{"formula": "MgBa₅", "sg": "P-62m", "xc": "LDA", "remark": "doubtful: it includes the strain energy of another functional's geometry", "energy relative to the C2/m structure [meV/atom]": 26.70}
{"formula": "SnPdSe₄", "sg": "C2/m", "case": "starting from the P-1 structure", "xc": "MACE-MPA-0 (machine-learned potential)", "remark": "doubtful: it includes the strain energy of another functional's geometry", "energy relative to the C2/m structure [meV/atom]": -0.01}
{"formula": "cupric sulfide (CuS)", "sg": "F-43m", "xc": "WC", "remark": "doubtful: it includes the strain energy of another functional's geometry", "energy relative to the C2/m structure [meV/atom]": -58.81}
{"formula": "AsSb", "sg": "Fm-3m", "xc": "MACE-MPA-0 (machine-learned potential)", "remark": "doubtful: it includes the strain energy of another functional's geometry", "energy relative to the C2/m structure [meV/atom]": 31.01}
{"formula": "stishovite (SiO2)", "sg": "P42/mnm", "xc": "r2SCAN+D3(BJ)", "remark": "doubtful: it includes the strain energy of another functional's geometry", "energy relative to the C2/m structure [meV/atom]": -57.88}
{"formula": "cobalt monogermanide (CoGe)", "sg": "P6₃/mmc", "case": "starting from the P63/mmc structure", "xc": "HSE12s", "remark": "doubtful: it includes the strain energy of another functional's geometry", "energy relative to the C2/m structure [meV/atom]": 59.29}
{"formula": "FePdNi", "sg": "P-6m2", "xc": "r2SCAN", "energy relative to the C2/m structure [meV/atom]": 65.88, "Poisson's ratio (Hill average)": 0.325, "longitudinal speed of sound in a polycrystal [km/s]": 5.450, "transverse speed of sound in a polycrystal [km/s]": 2.774, "elastic Debye temperature [K]": 396.9}
{"formula": "CuAsSe₄", "sg": "I-4", "xc": "MS-B86bl", "remark": "doubtful: it includes the strain energy of another functional's geometry", "energy relative to the C2/m structure [meV/atom]": 91.31}
{"formula": "Sn₂Cu₂Ca", "sg": "I4/mmm", "xc": "HSEsol+SOC", "remark": "doubtful: it includes the strain energy of another functional's geometry", "energy relative to the C2/m structure [meV/atom]": 41.78}
{"formula": "CdI2-type silicon disulfide", "xc": "r2SCAN+D3(BJ)", "energy relative to the C2/m structure [meV/atom]": -131.1}
{"formula": "titanium(IV) sulfide (TiS₂)", "sg": "Pa-3", "xc": "rSCAN", "remark": "doubtful: it includes the strain energy of another functional's geometry", "energy relative to the C2/m structure [meV/atom]": 144.9}
{"formula": "MgZnO2", "sg": "P3m1", "xc": "r2SCAN", "remark": "doubtful: it includes the strain energy of another functional's geometry", "energy relative to the C2/m structure [meV/atom]": 3.36}
{"formula": "SbS₂", "sg": "Pa-3", "xc": "PET-OMAD-S (machine-learned potential)", "remark": "doubtful: it includes the strain energy of another functional's geometry", "energy relative to the C2/m structure [meV/atom]": 218.8}
{"formula": "BC8 carbon", "xc": "LDA", "remark": "doubtful: it includes the strain energy of another functional's geometry", "energy relative to the C2/m structure [meV/atom]": 529.1}
{"formula": "NiGe2", "sg": "I4/mmm", "xc": "vdW-DF-cx", "remark": "doubtful: it includes the strain energy of another functional's geometry", "energy relative to the C2/m structure [meV/atom]": 287.7}
{"formula": "GaLuO₃", "sg": "P6₃/mmc", "xc": "WC", "remark": "doubtful: it includes the strain energy of another functional's geometry", "energy relative to the C2/m structure [meV/atom]": -112.8}
{"formula": "cuprous telluride (Cu₂Te)", "sg": "P2₁/c", "xc": "LDA", "energy relative to the C2/m structure [meV/atom]": 61.05}
{"formula": "SbSe₂", "sg": "Pa-3", "xc": "LDA", "remark": "doubtful: it includes the strain energy of another functional's geometry", "energy relative to the C2/m structure [meV/atom]": 188.5}
{"formula": "IrTi₅", "sg": "P4/mmm", "xc": "HSE06", "remark": "doubtful: it includes the strain energy of another functional's geometry", "energy relative to the C2/m structure [meV/atom]": 19.35}